{"compound": "La2MgAg3In4", "space_group": "P-4m2", "method": "r²SCAN", "number of 5d electrons per lanthanum atom in filled states": 2.1, "centre of gravity of the occupied La 5d states with respect to the Fermi energy [eV]": -1.73, "number of 4f electrons per lanthanum atom in filled states": 0.1, "centre of gravity of the occupied La 4f states with respect to the Fermi energy [eV]": -1.18, "number of 4d electrons per silver atom in filled states": 9.7, "centre of gravity of the occupied Ag 4d states with respect to the Fermi energy [eV]": -5.07}
{"compound": "Zr5AgSb3", "space_group": "P63/mcm", "method": "r²SCAN", "number of 5p electrons per antimony atom in filled states": 3.6, "centre of gravity of the occupied Sb 5p states with respect to the Fermi energy [eV]": -3.70}
{"compound": "MoW2Ta3", "space_group": "P4/mmm, #123", "method": "r²SCAN", "number of 5d electrons per tantalum atom in filled states": 4.0, "centre of gravity of the occupied Ta 5d states with respect to the Fermi energy [eV]": -2.09, "number of 5d electrons per tungsten atom in filled states": 5.0, "centre of gravity of the occupied W 5d states with respect to the Fermi energy [eV]": -2.03, "number of 4d electrons per molybdenum atom in filled states": 5.3, "centre of gravity of the occupied Mo 4d states with respect to the Fermi energy [eV]": -1.92}
{"compound": "In(NO3)3·5H2O", "space_group": "C2/c", "method": "r2SCAN+rVV10", "number of 5s electrons per indium atom in filled states": 0.5, "barycentre of the filled part of the In 5s band referenced to the valence band edge Ev [eV]": -6.46, "number of 5p electrons per indium atom in filled states": 0.8, "barycentre of the filled part of the In 5p band referenced to the valence band edge Ev [eV]": -4.81, "number of 2p electrons per nitrogen atom in filled states": 1.8, "barycentre of the filled part of the N 2p band referenced to the valence band edge Ev [eV]": -7.52}
{"compound": "PtAg5", "space_group": "Cmmm", "method": "r²SCAN", "number of 5d electrons per platinum atom in filled states": 9.4, "centre of gravity of the occupied Pt 5d states with respect to the Fermi energy [eV]": -2.20, "number of 4d electrons per silver atom in filled states": 9.9, "centre of gravity of the occupied Ag 4d states with respect to the Fermi energy [eV]": -4.58}
{"compound": "LaAu4Ga2Al", "space_group": "R-3m", "method": "r²SCAN", "number of 4s electrons per gallium atom in filled states": 1.4, "centre of gravity of the occupied Ga 4s states with respect to the Fermi energy [eV]": -6.39, "number of 4p electrons per gallium atom in filled states": 2.3, "centre of gravity of the occupied Ga 4p states with respect to the Fermi energy [eV]": -3.46, "number of 3p electrons per aluminum atom in filled states": 2.3, "centre of gravity of the occupied Al 3p states with respect to the Fermi energy [eV]": -4.83}
{"compound": "Pb2SrP2", "space_group": "R-3m, #166", "method": "r2SCAN+rVV10", "number of 6s electrons per lead atom in filled states": 1.8, "barycentre of the filled part of the Pb 6s band referenced to the valence band edge Ev [eV]": -8.44, "number of 6p electrons per lead atom in filled states": 2.0, "number of 3p electrons per phosphorus atom in filled states": 4.1, "barycentre of the filled part of the P 3p band referenced to the valence band edge Ev [eV]": -2.74}
{"compound": "Zn2Pd3Sc3", "space_group": "P63/mcm, #193", "method": "r²SCAN", "number of 3d electrons per scandium atom in filled states": 1.8, "centre of gravity of the occupied Sc 3d states with respect to the Fermi energy [eV]": -1.93, "number of 4d electrons per palladium atom in filled states": 9.4, "centre of gravity of the occupied Pd 4d states with respect to the Fermi energy [eV]": -3.65, "number of 3d electrons per zinc atom in filled states": 10, "centre of gravity of the occupied Zn 3d states with respect to the Fermi energy [eV]": -7.35}
{"compound": "Sr3IrSb3", "space_group": "C2/m", "method": "r2SCAN+rVV10", "number of 5d electrons per iridium atom in filled states": 8.4, "centre of gravity of the occupied Ir 5d states with respect to the Fermi energy [eV]": -2.43, "number of 5s electrons per antimony atom in filled states": 1.7, "centre of gravity of the occupied Sb 5s states with respect to the Fermi energy [eV]": -9.24, "number of 5p electrons per antimony atom in filled states": 4.2, "centre of gravity of the occupied Sb 5p states with respect to the Fermi energy [eV]": -2.40}
{"compound": "GaYBa", "space_group": "P4/nmm, #129", "method": "r²SCAN", "number of 5p electrons per barium atom in filled states": 6.0, "centre of gravity of the occupied Ba 5p states with respect to the Fermi energy [eV]": -14.34, "number of 4d electrons per yttrium atom in filled states": 2.0, "centre of gravity of the occupied Y 4d states with respect to the Fermi energy [eV]": -1.54, "number of 4s electrons per gallium atom in filled states": 1.4, "centre of gravity of the occupied Ga 4s states with respect to the Fermi energy [eV]": -5.80}
{"compound": "Cs2NaYbCl6", "space_group": "Fm-3m", "method": "r2SCAN+rVV10", "number of 5p electrons per cesium atom in filled states": 6.0, "barycentre of the filled part of the Cs 5p band referenced to the valence band edge Ev [eV]": -5.81, "number of 5d electrons per ytterbium atom in filled states": 2.0, "number of 4f electrons per ytterbium atom in filled states": 13.1, "barycentre of the filled part of the Yb 4f band referenced to the valence band edge Ev [eV]": -1.39, "number of 3p electrons per chlorine atom in filled states": 5.6}
{"compound": "AuRh5Mg2B2", "space_group": "P4/mbm, #127", "method": "r²SCAN", "number of 4d electrons per rhodium atom in filled states": 8.4, "centre of gravity of the occupied Rh 4d states with respect to the Fermi energy [eV]": -2.64, "number of 5d electrons per gold atom in filled states": 9.6, "centre of gravity of the occupied Au 5d states with respect to the Fermi energy [eV]": -4.44, "number of 2p electrons per boron atom in filled states": 2.4, "centre of gravity of the occupied B 2p states with respect to the Fermi energy [eV]": -4.52}
{"compound": "C10H12MnN6O2Se2", "space_group": "P21/c, #14", "method": "r2SCAN+rVV10", "number of 3d electrons per manganese atom in filled states": 5.2, "barycentre of the filled part of the Mn 3d band referenced to the valence band edge Ev [eV]": -1.71, "number of 2p electrons per carbon atom in filled states": 2.4, "barycentre of the filled part of the C 2p band referenced to the valence band edge Ev [eV]": -6.07, "number of 2p electrons per oxygen atom in filled states": 5.1, "barycentre of the filled part of the O 2p band referenced to the valence band edge Ev [eV]": -5.80}
{"compound": "VCs6Cl8", "space_group": "Fm-3m, #225", "method": "r2SCAN+U+rVV10", "number of 5p electrons per cesium atom in filled states": 6.0, "barycentre of the filled part of the Cs 5p band referenced to the valence band edge Ev [eV]": -8.45, "number of 3d electrons per vanadium atom in filled states": 3.6, "barycentre of the filled part of the V 3d band referenced to the valence band edge Ev [eV]": -0.70, "number of 3p electrons per chlorine atom in filled states": 5.8, "barycentre of the filled part of the Cl 3p band referenced to the valence band edge Ev [eV]": -3.04}
{"compound": "SnAuAg2Se4", "space_group": "I-42m, #121", "method": "r2SCAN+rVV10", "number of 4d electrons per silver atom in filled states": 9.8, "centre of gravity of the occupied Ag 4d states with respect to the Fermi energy [eV]": -3.67, "number of 5d electrons per gold atom in filled states": 9.6, "centre of gravity of the occupied Au 5d states with respect to the Fermi energy [eV]": -3.48, "number of 5s electrons per tin atom in filled states": 1.3, "centre of gravity of the occupied Sn 5s states with respect to the Fermi energy [eV]": -8.13}
{"compound": "Pd9Cr2Mo", "space_group": "P4/mmm, #123", "method": "r²SCAN", "number of 4d electrons per molybdenum atom in filled states": 5.0, "centre of gravity of the occupied Mo 4d states with respect to the Fermi energy [eV]": -3.06, "number of 3d electrons per chromium atom in filled states": 4.8, "centre of gravity of the occupied Cr 3d states with respect to the Fermi energy [eV]": -1.78, "number of 4d electrons per palladium atom in filled states": 9.3, "centre of gravity of the occupied Pd 4d states with respect to the Fermi energy [eV]": -3.01}